Calculated properties

Within r²SCAN+D3(BJ), TaHf2Se3Te3 (No. 156) ((0001) biaxial strain, ε = -4.5%) (remark: without LO-TO splitting) is found to have a highest zone-center phonon frequency of 251 cm-1.
Within PBEsol, the hafnium molybdenum platinum sulfide HfMo2PtS8 (No. 12) is found to have a density of states within about 0.4 eV of the Fermi level of 0.504 states/eV per atom, a shear modulus (Hill average) of 27.11 GPa, a Young's modulus (Hill average) of 68.56 GPa, a Poisson's ratio (Hill average) of 0.265, a longitudinal speed of sound in a polycrystal of 3.781 km/s and a transverse speed of sound in a polycrystal of 2.140 km/s.